DFT results

We ran DFT-PBEsol on V$_{\mathrm{O}}^{0}$ (site 3 of 3) in LaTeO$_4$F [C2/m] (vs. pure elements, 28 atoms/cell) and found that its formation energy is 1.0 eV.